## Ru(0001) surface with a 1/4 ML p(2×2) oxygen adlayer in hcp hollow sites, Co atom (in C12H9Co2O6; bonded to 5 C, and to 2 Ru of the surface) of reacted dicobalt hexacarbonyl tert-butylacetylene (split into C12H9Co2O6 (on O and Ru) and H (on Ru)), coverage 0.57 × 10¹⁴ cm⁻²
PBEsol ΔSCF on r²SCAN+rVV10 geometries results
remark: not checked against measurements; other products may be lower; less sure for a transition metal in a compound
core-level Co 2p3/2 binding-energy shift (relative to Co bonded to 5 C and Co in gaseous CCTBA, after adding the adsorbate-free surface's work function): -2.21 eV